First-principles data

crystal & space group & case & theory & elastic strain energy [meV per atom] & uniaxial stress (tension positive) [GPa] \\
\hline
TaPd & P4/nmm & -2% uniaxial strain along [100] & PET-OMat-S (machine-learned potential) & 0.432 & -0.479 \\